Crystal & Space group & Method & Calculated band gap [eV] \\
\hline
Ca2CdN2 & I4/mmm & HSE06 & 0.9 \\
AcSbOSe2 & P4/nmm & HSE06 & 0.2 \\